First-principles data

Crystal & System & Functional & Remark & ⁶⁹Ga A-tensor eigenvalue of least magnitude [MHz] & ⁶⁹Ga A-tensor eigenvalue of intermediate magnitude [MHz] & Largest-magnitude principal value of the ⁶⁹Ga hyperfine tensor [MHz] \\
\hline
wurtzite GaN & iridium replacing gallium, charge -1, spin 3/2, about C3v symmetry, nucleus: Ga with 4 N at 1.93 to 1.95 Å, 6.38 Å from the atom with the most spin, mean of 6 alike & HSE06 & the isotropic part lacks core polarization & 2.18 & 2.23 & 2.66 \\
beta-Ga$_2$O$_3$ & zinc replacing gallium adjacent to aluminum replacing gallium, charge 0, spin 1/2, on the Ga site with 4 O at a mean 1.84 Å and the Ga site with 6 O at a mean 2.00 Å, about C1 symmetry, nucleus: Ga with 4 O at 1.81 to 1.91 Å, 1.91 Å from the atom with the most spin & HSE06 & the isotropic part lacks core polarization & -63.3 & -65.0 & -67.6 \\
zinc-blende AsGa & hydrogen interstitial adjacent to antisite gallium on the arsenic sublattice, charge 0, spin 1/2, about Cs symmetry, nucleus: Ga with 1 H at 1.69 Å and 3 Ga at 2.37 to 2.57 Å, part of the defect and with the most spin & HSE06 & the isotropic part lacks core polarization & 95.9 & -136 & -142 \\